## trigonal Pa₂AmO₆ (P3̄m1)
r2SCAN results
electrons per atom (filled shells, Pa 6d): 1.5
band centre from the Fermi level (filled shells, Pa 6d): -6.74 eV
electrons per atom (filled shells, Pa 5f): 1.6
band centre from the Fermi level (filled shells, Pa 5f): -4.19 eV
electrons per atom (filled shells, Am 6d): 1.0
band centre from the Fermi level (filled shells, Am 6d): -5.81 eV

## monoclinic MgZr₂Se₄ (P2/m)
r2SCAN results
electrons per atom (filled shells, Zr 4d): 2.9
electrons per atom (filled shells, Se 4p): 4.7
band centre from the Fermi level (filled shells, Se 4p): -4.12 eV

## Ti4RuBi2 (I4/mcm)
r2SCAN results
electrons per atom (filled shells, Ti 3d): 2.9
band centre from the Fermi level (filled shells, Ti 3d): -1.75 eV
electrons per atom (filled shells, Ru 4d): 7.3
band centre from the Fermi level (filled shells, Ru 4d): -3.13 eV
electrons per atom (filled shells, Bi 6s): 1.7
band centre from the Fermi level (filled shells, Bi 6s): -11.38 eV

## tetragonal Zr₄CuGe (I422)
r2SCAN results
electrons per atom (filled shells, Zr 4d): 3.1
band centre from the Fermi level (filled shells, Zr 4d): -1.36 eV
electrons per atom (filled shells, Cu 3d): 9.6
band centre from the Fermi level (filled shells, Cu 3d): -3.50 eV
electrons per atom (filled shells, Ge 4s): 1.3
band centre from the Fermi level (filled shells, Ge 4s): -8.90 eV

## monoclinic Cs₃BiF₆ (P2₁/c)
r2SCAN results
electrons per atom (filled shells, F 2p): 5.7
band centre from the valence band top (filled shells, F 2p): -2.44 eV

## KSnVSe4 (Pm)
r2SCAN+rVV10 results
electrons per atom (filled shells, K 3p): 6.0
band centre from the valence band top (filled shells, K 3p): -13.90 eV
electrons per atom (filled shells, Sn 5s): 1.3
band centre from the valence band top (filled shells, Sn 5s): -7.50 eV
electrons per atom (filled shells, Sn 5p): 2.0
electrons per atom (filled shells, V 3d): 3.6

## rhombohedral CmHCl₂ (R3m)
r2SCAN+rVV10 results
electrons per atom (filled shells, Cm 6d): 1.8
electrons per atom (filled shells, Cm 5f): 7.1
band centre from the valence band top (filled shells, Cm 5f): -1.68 eV
electrons per atom (filled shells, H 1s): 1.1
band centre from the valence band top (filled shells, H 1s): -2.14 eV
electrons per atom (filled shells, Cl 3p): 5.3

## tetragonal CaY₂Pt₂ (P4/mbm)
r2SCAN results
electrons per atom (filled shells, Y 4d): 2.0
band centre from the Fermi level (filled shells, Y 4d): -2.54 eV
electrons per atom (filled shells, Pt 5d): 9.1
band centre from the Fermi level (filled shells, Pt 5d): -3.43 eV

## tetragonal Ba₂PtIn₇ (P4̄m2)
r2SCAN results
electrons per atom (filled shells, Ba 5p): 6.0
band centre from the Fermi level (filled shells, Ba 5p): -13.97 eV
electrons per atom (filled shells, Pt 5d): 9.2
band centre from the Fermi level (filled shells, Pt 5d): -2.55 eV
electrons per atom (filled shells, In 5s): 1.1
band centre from the Fermi level (filled shells, In 5s): -5.76 eV

## tetragonal Y₂NiAl₄Ge₂ (I4/mmm)
r2SCAN results
electrons per atom (filled shells, Ge 4s): 1.3
band centre from the Fermi level (filled shells, Ge 4s): -9.13 eV
electrons per atom (filled shells, Ge 4p): 3.0
band centre from the Fermi level (filled shells, Ge 4p): -3.30 eV

## tetragonal Sc₄RuGa (P4/mmm)
r2SCAN results
electrons per atom (filled shells, Ga 4p): 2.5
band centre from the Fermi level (filled shells, Ga 4p): -2.26 eV

## Ca2Mg2Cu3 (C2/m)
r2SCAN results
electrons per atom (filled shells, Cu 3d): 9.9
band centre from the Fermi level (filled shells, Cu 3d): -3.11 eV